Computed values

Within LDA (VWN), Mn3Ge (space group Pm-3m) (remark: doubtful: it includes the strain energy of another functional's geometry) is found to have an energy relative to the P63/mmc structure of 35.54 meV/atom. Within DFT-PBEsol, 18H-SiC (space group P3m1) (+2% biaxial strain in the (11-20) plane, other dimensions held) is found to have a computed smallest direct gap of 2.922 eV. When unstrained SiC (cubic, F-43m) is measured, the smallest direct gap is 6.0 eV (300 K). Within DFT (LDA), Ga3Sc2AlPN5 (space group P3) (under biaxial strain of +3% in the (11-20) plane) is found to have a mean electron mass of 0.72 electron masses. Sc3InN4 (space group P4/mmm) (-2% [100] uniaxial strain) was studied in PET-MAD-S 1.6 (machine-learned potential), where its lowest optical phonon at the zone centre (negative if imaginary) equals 128.6 cm⁻¹.